Simulation summary

With DFT (r2SCAN), we obtain for oxygen at an interstitial site near the junction of monoclinic-phase HfO₂(001) and amorphous SiO₂ (2.1 Å into the monoclinic HfO2 from interface 1, bonded to 1 O at charge +2, bonded to 1 Hf + 2 Si at charge -2) (remark: one site in one model; a metastable level in HSE06; includes a wider rearrangement of the stack; the defect moves or rebonds away from this site; not converged with the cell's size; the same calculation in HSE06 missed its lab check) a defect level (0/-1) measured from the valence band edge of monoclinic HfO₂ of 1.73 eV and a defect level (-1/-2) measured from the valence band edge of monoclinic HfO₂ of 1.28 eV.